PBEsol predicts that the band of the Hf-F stretch of F bonded to Hf (mixed with the antisymmetric Hf-O stretch of O bonded to three Hf; one mode per cell) on a-HfO2 with an areal F density of 6.7 atoms nm⁻² (slab model with a cell area of 1.2 nm²) (remark: one small patch, and a learned potential made the glass) has an avg. bond length (stretching bonds) of 1.895 Å. rev-vdW-DF2 gives the band of the symmetric Ru-O stretch of OH bonded to three Ru (mixed with the skeletal bend at Ru bonded to O and 9 Ru; one mode per cell) at the reacting site after the step H2O → OH* + H* (H2O dissociates at a bond to H) on clean Ru(0001) surface (slab model with a cell area of 1.0 nm²) (remark: the product may have lower forms) an avg. bond length (stretching bonds) of 2.177 Å. PBEsol gives the band of the Si-Cl stretch of Cl bonded to Si (one mode per cell) at the reacting site before the step SiH2Cl* → SiH* + HCl(g) (at two bonded surface atoms (Ge-SiH2Cl and Ge-H)) on Si(110) slab with H atoms on the remaining surface sites (slab model with a cell area of 1.3 nm²) an avg. bond length (stretching bonds) of 2.071 Å. rev-vdW-DF2 predicts that the band of the antisymmetric Si-H stretch of SiH3 bonded to O (2 modes per cell) at the reacting site after the step O-H* + SiH3(NSi2H6) → O-SiH3* + disilazane on hydroxyl-terminated α-Al2O3(0001) (15.3 μ-OH/nm²) (slab model with a cell area of 1.4 nm²) (remark: the product may have lower forms) has an avg. bond length (stretching bonds) of 1.499 Å. rev-vdW-DF2 gives the band of the antisymmetric Si-N stretch of NH bonded to two Si (one mode per cell) at the reacting site before the step N-H* + Hf(OMe)4 → N-Hf(OMe)3* + MeOH on β-Si3N4(0001) surface terminated with 6.0 NH2 and 6.0 NH per nm² (slab model with a cell area of 1.5 nm²) an avg. bond length (stretching bonds) of 1.718 Å. r2SCAN+rVV10 gives the band of the Ti-Cl stretch of Cl bonded to Mo and Ti (one mode per cell) at the reacting site after the step TiCl4 → TiCl3* + Cl* on bare Mo(110) (1.1 nm² cell) (remark: the product may have lower forms) an avg. bond length (stretching bonds) of 2.316 Å, an axial component of the bond's Cartesian interatomic force constant of 7.9 eV/Å² and an assigned motion's contribution to the vibrational band of 75 %. PBEsol predicts that the band of the antisymmetric Si-O stretch of O bonded to C and Si (mixed with the skeletal bend at Si bonded to C and three O; one mode per cell) at the reacting site after the step O-H* + SiPh(OMe)3 → O-SiPh(OMe)2* + MeOH on a-SiO2 terminated by OH at an areal density of 4.1 nm⁻² (slab model with a cell area of 1.5 nm²) (remark: one small patch, and a learned potential made the glass; the product may have lower forms) has an avg. bond length (stretching bonds) of 1.642 Å. r2SCAN+rVV10 gives the band of the antisymmetric Zn-F stretch of F bonded to three Zn (mixed with the skeletal bend at Zn bonded to four F and O; skeletal bend at Zn bonded to two F and two O; 12 modes per cell) on fluorinated wurtzite ZnO(10-10), with 11.9 F per nm² (slab model with a cell area of 1.3 nm²) an avg. bond length (stretching bonds) of 2.014 Å and an axial component of the bond's Cartesian interatomic force constant of 4.1 eV/Å². r2SCAN+rVV10 gives the band of the antisymmetric W-O stretch of O bonded to three W (the higher in wavenumber of 2 such; 8 modes per cell) on W(110), with half a layer of O in threefold hollows (2×1) (slab model with a cell area of 1.1 nm²) an avg. bond length (stretching bonds) of 2.056 Å and an axial component of the bond's Cartesian interatomic force constant of 8.1 eV/Å². rev-vdW-DF2 predicts that the band of the Si-O stretch of OH bonded to Si (mixed with the motion of the slab's own bonds; bend of OH bonded to Si; the higher in wavenumber of 2 such; one mode per cell) on Si0.5Ge0.5(100), with OH on each dimer's Si and H on its Ge, on alternate sides of the row (slab model with a cell area of 1.2 nm²) (remark: one random arrangement of the alloy) has an avg. bond length (stretching bonds) of 1.677 Å. r2SCAN+rVV10 gives the band of the antisymmetric Si-H stretch of SiH3 bonded to Si (one mode per cell) at the reacting site after the step Si2H6(g) → Si2H5* + H* (at neighbouring atoms of two dimers in one row (bare Ge and bare Ge)) on clean Ge(001)-(2×1) surface (slab model with a cell area of 2.6 nm²) (remark: the product may have lower forms) an avg. bond length (stretching bonds) of 1.484 Å and an axial component of the bond's Cartesian interatomic force constant of 16.7 eV/Å². PBEsol gives the band of the O-H stretch of hydrogen-bonded OH2 bonded to Ga (the 3rd highest in wavenumber of 5 such; one mode per cell) on GaN(0001), with OH on three in four of the top Ga atoms and H2O on the rest (1.0 nm² cell) (remark: the slab has an unscreened polarization field) an avg. bond length (stretching bonds) of 1.038 Å. rev-vdW-DF2 gives the band of the N-H stretch of NH bonded to two Si (2 modes per cell) on amorphous Si2N2O with 1.7 NH2, 3.4 OH and 3.4 NH per nm² (1.2 nm² cell) (remark: one small patch, and a learned potential made the glass) an avg. bond length (stretching bonds) of 1.025 Å. HSE06-D3(BJ) predicts that the band of the antisymmetric Al-N stretch of NH bonded to three Al (mixed with the skeletal bend at NH bonded to three Al; one mode per cell) at the reacting site after the step N-H* + HfCl4 → N-HfCl3* + HCl on NH2/H-terminated AlN(10-10) (one NH2 on each surface Al, one H on each surface N) (slab model with a cell area of 0.9 nm²) (remark: the product may have lower forms) has an avg. bond length (stretching bonds) of 1.874 Å.